| crystal | space group | method | wavelength (dip in reflectance) [nm] | reflectance (dip in reflectance) [%] |
|---|---|---|---|---|
| Au4Sn2BiSb | I4/mmm, #139 | r²SCAN | 630 | 78 |
| Mg5InSn6 | Immm, #71 | r²SCAN | 420 | 76 |